DFT results

wurtzite-phase Al$_{0.75}$Sc$_{0.25}$N in which arsenic occupies 4.17% of the anion positions, unstressed, one Al$_{36}$Sc$_{12}$N$_{46}$As$_{2}$ SQS, +P to −P along the lowest unconstrained path located, 48 f.u. switched by r2SCAN+rVV10 (remark: not checked against measurements) -> energy barrier for polarization reversal 79.2 meV per formula unit
La-substituted polar orthorhombic Hf$_{0.5}$Zr$_{0.5}$O$_{2}$ with La on 12.5% of cation sites and 3.12% of the O sites vacant to compensate it, (001) film, biaxial strain ε = 0%, one Hf$_{14}$Zr$_{14}$La$_{4}$O$_{62}$ quasirandom cell, lowest-lying unconstrained +P to −P path found, 32 f.u. by HSE06 on r2SCAN+rVV10 geometries (remark: not checked against measurements; the saddle is unconfirmed) -> energy barrier for polarization reversal 64.6 meV per formula unit
polar orthorhombic ZrO$_{2}$ (space group Pca2_1) with 6.25% of the cations replaced by Ca and 12.5% by Nb, σ = 0, Zr$_{26}$Nb$_{4}$Ca$_{2}$O$_{64}$ SQS (one configuration), homogeneous P reversal through P4_2/nmc by r2SCAN+rVV10 (remark: not checked against measurements) -> energy barrier for polarization reversal 30.5 meV per formula unit, reaction energy of polarization switching, E$_{final}$ − E$_{initial}$, without dopant rearrangement -14.4 meV per formula unit, P$_{s}$ = ΔP/2 along the c axis 52.1 μC/cm²
wz-AlN:Zn,Ti with 16.7% Zn and 16.7% Ti as percentages of all cation sites, (0001)-oriented film at 0% epitaxial strain, biaxial, one Al$_{32}$Zn$_{8}$Ti$_{8}$N$_{48}$ special quasirandom structure, uniform switching through the hexagonal layered (h-BN-type) phase by r2SCAN (remark: not checked against measurements) -> energy barrier for polarization reversal 334.9 meV per formula unit, reaction energy of polarization switching, E$_{final}$ − E$_{initial}$, without dopant rearrangement -2.2 meV per formula unit, P$_{s}$ = ΔP/2 along the c axis 128.6 μC/cm²
wz-ZnO with a cation-site Cd concentration of 25%, (0001)-oriented film at -1% epitaxial strain, biaxial, one Zn$_{36}$Cd$_{12}$O$_{48}$ special quasirandom structure, uniform switching through the hexagonal layered (h-BN-type) phase by LDA (remark: not checked against measurements) -> energy barrier for polarization reversal 283.4 meV per formula unit, reaction energy of polarization switching, E$_{final}$ − E$_{initial}$, without dopant rearrangement 0.7 meV per formula unit, P$_{s}$ = ΔP/2 along the c axis 86.7 μC/cm²
Be-substituted polar orthorhombic ZrO$_{2}$ with Be on 3.12% of cation sites and 1.56% of the O sites vacant to compensate it, Zr$_{31}$BeO$_{63}$ SQS (one configuration), (001) film strained biaxially by 0%, collective polarization reversal, anions crossing the cation planes, Pbcm-mediated by r2SCAN (remark: not checked against measurements) -> energy barrier for polarization reversal 154.5 meV per formula unit, reaction energy of polarization switching, E$_{final}$ − E$_{initial}$, without dopant rearrangement 15.1 meV per formula unit, P$_{s}$ = ΔP/2 along the c axis 72.5 μC/cm²
wz-AlN:Zn,Hf with 8.33% Zn and 8.33% Hf as percentages of all cation sites, (0001) film, biaxial strain ε = +2%, one Al$_{40}$Zn$_{4}$Hf$_{4}$N$_{48}$ quasirandom cell, lowest-lying unconstrained +P to −P path found, 48 f.u. by r2SCAN+rVV10 (remark: not checked against measurements) -> energy barrier for polarization reversal 71.5 meV per formula unit
polar orthorhombic (Pca21) Hf0.5Zr0.5O2 with Mg on 3.12% of the cation sites and compensating vacancies on 1.56% of the O sites, (001) film at +1% biaxial strain, one quasi-random Zr16Hf15MgO63 cell, uniform polarization reversal through the tetragonal structure by HSE06 on r2SCAN+rVV10 geometries (remark: not checked against measurements) -> energy barrier for polarization reversal 48.3 meV per formula unit
wz-AlN:Mg,Ge with 16.7% Mg and 16.7% Ge as percentages of all cation sites, fully relaxed, one Al$_{32}$Mg$_{8}$Ge$_{8}$N$_{48}$ SQS, uniform switching through the layered hexagonal (P6_3/mmc) structure by PBEsol (remark: not checked against measurements) -> energy barrier for polarization reversal 218.5 meV per formula unit, reaction energy of polarization switching, E$_{final}$ − E$_{initial}$, without dopant rearrangement -2.1 meV per formula unit, P$_{s}$ = ΔP/2 along the c axis 131.7 μC/cm²
wz-Al$_{0.67}$Sc$_{0.33}$N:Ca,Si with 8.33% Ca and 8.33% Si as percentages of all cation sites, unstressed, one Al$_{24}$Sc$_{16}$Si$_{4}$Ca$_{4}$N$_{48}$ SQS, +P to −P along the lowest unconstrained path located, 48 f.u. switched by PBEsol (remark: not checked against measurements) -> energy barrier for polarization reversal 55.9 meV per formula unit
polar orthorhombic HfO$_{2}$ (space group Pca2_1) with 3.12% of the cations replaced by La and 3.12% by V, no applied stress, one quasirandom Hf$_{30}$LaVO$_{64}$ supercell, single-domain homogeneous reversal, Pbcm-mediated, O crossing from one side of the cation planes to the other by HSE06 on r2SCAN+rVV10 geometries (remark: not checked against measurements) -> energy barrier for polarization reversal 182.8 meV per formula unit
wurtzite GaN with Be on 12.5% of the cation sites and Sn on 12.5% of the cation sites, stress-free, one quasi-random Ga36Be6Sn6N48 cell, lowest unconstrained path found for polarization reversal in 48 formula units by PBEsol (remark: not checked against measurements) -> energy barrier for polarization reversal 103.8 meV per formula unit
polar orthorhombic (Pca21) ZrO2 with Ce on 12.5% of the cation sites, (111) film at 0% biaxial strain, one quasi-random Zr28Ce4O64 cell, uniform polarization reversal through the tetragonal structure by LDA (remark: not checked against measurements) -> energy barrier for polarization reversal 18.9 meV per formula unit, reaction energy of polarization switching, E$_{final}$ − E$_{initial}$, without dopant rearrangement 3.2 meV per formula unit, P$_{s}$ = ΔP/2 along the c axis 49.2 μC/cm²
polar orthorhombic HfO$_{2}$ (space group Pca2_1) with 6.25% of the cations replaced by Al and 6.25% by Nb, (001) film, biaxial strain ε = 0%, one Hf$_{28}$Al$_{2}$Nb$_{2}$O$_{64}$ quasirandom cell, lowest-lying unconstrained +P to −P path found, 32 f.u. by r2SCAN+rVV10 (remark: not checked against measurements) -> energy barrier for polarization reversal 42.4 meV per formula unit
wurtzite Al0.75Sc0.25N with Si on 6.25% of the cation sites and compensating vacancies on 2.08% of the cation sites, (0001) film at +2% biaxial strain, one quasi-random Al32Sc12Si3N48 cell, uniform polarization reversal through the layered hexagonal structure by PBEsol (remark: not checked against measurements) -> energy barrier for polarization reversal 134.2 meV per formula unit, reaction energy of polarization switching, E$_{final}$ − E$_{initial}$, without dopant rearrangement 0.1 meV per formula unit, P$_{s}$ = ΔP/2 along the c axis 102.6 μC/cm²
polar orthorhombic HfO$_{2}$ with Ce substituting for 6.25% of the cations, (001) film, biaxial strain ε = +3%, one Hf$_{30}$Ce$_{2}$O$_{64}$ quasirandom cell, lowest-lying unconstrained +P to −P path found, 32 f.u. by LDA (remark: not checked against measurements; the path passes a structure below both polar states; its saddle is one of uniform reversal) -> energy barrier for polarization reversal 12.0 meV per formula unit
polar orthorhombic (Pca21) Hf0.5Zr0.5O2 with Ti on 12.5% of the cation sites, (001) film at +2% biaxial strain, one quasi-random Hf14Zr14Ti4O64 cell, uniform polarization reversal with oxygen crossing the cation planes, through Pbcm by LDA (remark: not checked against measurements) -> energy barrier for polarization reversal 126.8 meV per formula unit, reaction energy of polarization switching, E$_{final}$ − E$_{initial}$, without dopant rearrangement 1.7 meV per formula unit, P$_{s}$ = ΔP/2 along the c axis 73.4 μC/cm²
ZrO$_{2}$ in the polar orthorhombic phase (space group Pca2_1, No. 29) with uncompensated V_O on 1.56% of O sites, (111) film at 0% biaxial strain, Zr32O63 cell, lowest unconstrained path found for polarization reversal in 32 formula units by r2SCAN+rVV10 (remark: not checked against measurements; a path that begins at a vacancy wasn't tried) -> energy barrier for polarization reversal 40.1 meV per formula unit
wurtzite AlN with Hf on 6.25% of the cation sites and compensating vacancies on 2.08% of the cation sites, (0001) film at 0% biaxial strain, one quasi-random Al44Hf3N48 cell, uniform polarization reversal through the layered hexagonal structure by r2SCAN (remark: not checked against measurements) -> energy barrier for polarization reversal 358.3 meV per formula unit, reaction energy of polarization switching, E$_{final}$ − E$_{initial}$, without dopant rearrangement 2.5 meV per formula unit, P$_{s}$ = ΔP/2 along the c axis 128.2 μC/cm²
polar orthorhombic (Pca21) ZrO2 with Zn on 3.12% of the cation sites and compensating vacancies on 1.56% of the O sites, (111) film at 0% biaxial strain, one quasi-random Zr31ZnO63 cell, uniform polarization reversal with oxygen crossing the cation planes, through Pbcm by r2SCAN+rVV10 (remark: not checked against measurements) -> energy barrier for polarization reversal 125.7 meV per formula unit, reaction energy of polarization switching, E$_{final}$ − E$_{initial}$, without dopant rearrangement 0.0 meV per formula unit, P$_{s}$ = ΔP/2 along the c axis 66.0 μC/cm², spontaneous polarization in the film thickness direction 38.5 μC/cm²
Gd-substituted polar orthorhombic Hf$_{0.75}$Zr$_{0.25}$O$_{2}$ with Gd on 12.5% of cation sites and 3.12% of the O sites vacant to compensate it, no applied stress, one quasirandom Hf$_{21}$Zr$_{7}$Gd$_{4}$O$_{62}$ supercell, single-domain homogeneous reversal, Pbcm-mediated, O crossing from one side of the cation planes to the other by PBEsol (remark: not checked against measurements) -> energy barrier for polarization reversal 168.3 meV per formula unit, reaction energy of polarization switching, E$_{final}$ − E$_{initial}$, without dopant rearrangement 23.0 meV per formula unit, P$_{s}$ = ΔP/2 along the c axis 69.5 μC/cm²
wz-AlN:Zn,Si with 16.7% Zn and 16.7% Si as percentages of all cation sites, (0001) film, biaxial strain ε = 0%, one Al$_{32}$Zn$_{8}$Si$_{8}$N$_{48}$ quasirandom cell, lowest-lying unconstrained +P to −P path found, 48 f.u. by r2SCAN (remark: not checked against measurements) -> energy barrier for polarization reversal 89.6 meV per formula unit
wz-AlN:Ca,Ti with 16.7% Ca and 16.7% Ti as percentages of all cation sites, (0001)-oriented film at -3% epitaxial strain, biaxial, one Al$_{32}$Ca$_{8}$Ti$_{8}$N$_{48}$ special quasirandom structure, uniform switching through the hexagonal layered (h-BN-type) phase by r2SCAN+rVV10 (remark: not checked against measurements) -> energy barrier for polarization reversal 555.3 meV per formula unit, reaction energy of polarization switching, E$_{final}$ − E$_{initial}$, without dopant rearrangement -6.5 meV per formula unit, P$_{s}$ = ΔP/2 along the c axis 134.2 μC/cm²
noncentrosymmetric orthorhombic Pca2₁ polymorph of ZrO$_{2}$, (011)-oriented film at +2% biaxial strain, lowest unconstrained polarization-switching path found for 32 formula units by LDA (remark: not checked against measurements) -> energy barrier for polarization reversal 21.6 meV per formula unit
polar orthorhombic Hf$_{0.25}$Zr$_{0.75}$O$_{2}$ with Ti substituting for 6.25% of the cations, σ = 0, Zr$_{23}$Hf$_{7}$Ti$_{2}$O$_{64}$ SQS (one configuration), homogeneous P reversal through P4_2/nmc by HSE06 on r2SCAN+rVV10 geometries (remark: not checked against measurements) -> energy barrier for polarization reversal 41.8 meV per formula unit
polar orthorhombic (Pca21) ZrO2 with Sc on 3.12% of the cation sites and Cl on 1.56% of the anion sites, stress-free, one quasi-random Zr31ScO63Cl cell, lowest unconstrained path found for polarization reversal in 32 formula units by PBEsol (remark: not checked against measurements; the saddle is unconfirmed) -> energy barrier for polarization reversal 41.2 meV per formula unit
polar orthorhombic ZrO$_{2}$ with Ti substituting for 12.5% of the cations, (001) thin film, in-plane biaxial strain 0%, one Zr$_{28}$Ti$_{4}$O$_{64}$ quasirandom supercell, homogeneous ferroelectric switching along the polar/spacer layer-exchange path by LDA (remark: not checked against measurements) -> energy barrier for polarization reversal 37.7 meV per formula unit, reaction energy of polarization switching, E$_{final}$ − E$_{initial}$, without dopant rearrangement 0.6 meV per formula unit, P$_{s}$ = ΔP/2 along the c axis 57.1 μC/cm²
wurtzite ZnO with Zr on 4.17% of the cation sites and compensating vacancies on 4.17% of the cation sites, stress-free, one quasi-random Zn44Zr2O48 cell, uniform polarization reversal through the layered hexagonal structure by LDA (remark: not checked against measurements) -> energy barrier for polarization reversal 88.0 meV per formula unit, reaction energy of polarization switching, E$_{final}$ − E$_{initial}$, without dopant rearrangement 15.9 meV per formula unit, P$_{s}$ = ΔP/2 along the c axis 80.1 μC/cm²
Ho-substituted polar orthorhombic Hf$_{0.5}$Zr$_{0.5}$O$_{2}$ with Ho on 6.25% of cation sites and 1.56% of the O sites vacant to compensate it, no applied stress, one quasirandom Hf$_{15}$Zr$_{15}$Ho$_{2}$O$_{63}$ supercell, single-domain homogeneous reversal, Pbcm-mediated, O crossing from one side of the cation planes to the other by r2SCAN (remark: not checked against measurements) -> energy barrier for polarization reversal 157.8 meV per formula unit, reaction energy of polarization switching, E$_{final}$ − E$_{initial}$, without dopant rearrangement 3.7 meV per formula unit, P$_{s}$ = ΔP/2 along the c axis 67.6 μC/cm²
wz-GaN:Mg,Zr with 16.7% Mg and 16.7% Zr as percentages of all cation sites, (0001)-oriented film at +2% epitaxial strain, biaxial, one Ga$_{32}$Mg$_{8}$Zr$_{8}$N$_{48}$ special quasirandom structure, uniform switching through the hexagonal layered (h-BN-type) phase by r2SCAN (remark: not checked against measurements) -> energy barrier for polarization reversal 246.2 meV per formula unit, reaction energy of polarization switching, E$_{final}$ − E$_{initial}$, without dopant rearrangement -0.5 meV per formula unit, P$_{s}$ = ΔP/2 along the c axis 108.9 μC/cm²
Ca-substituted polar orthorhombic HfO$_{2}$ with Ca on 6.25% of cation sites and 3.12% of the O sites vacant to compensate it, Hf$_{30}$Ca$_{2}$O$_{62}$ SQS (one configuration), (111) film strained biaxially by 0%, collective polarization reversal, anions crossing the cation planes, Pbcm-mediated by PBEsol (remark: not checked against measurements) -> energy barrier for polarization reversal 156.1 meV per formula unit, reaction energy of polarization switching, E$_{final}$ − E$_{initial}$, without dopant rearrangement 0.0 meV per formula unit, P$_{s}$ = ΔP/2 along the c axis 64.5 μC/cm²
polar orthorhombic HfO$_{2}$ (space group Pca2_1) with 3.12% of the cations replaced by Mg and 6.25% by Ta, no applied stress, one quasirandom Hf$_{29}$Ta$_{2}$MgO$_{64}$ supercell, single-domain homogeneous reversal, Pbcm-mediated, O crossing from one side of the cation planes to the other by LDA (remark: not checked against measurements) -> energy barrier for polarization reversal 161.3 meV per formula unit, reaction energy of polarization switching, E$_{final}$ − E$_{initial}$, without dopant rearrangement -1.0 meV per formula unit, P$_{s}$ = ΔP/2 along the c axis 68.0 μC/cm²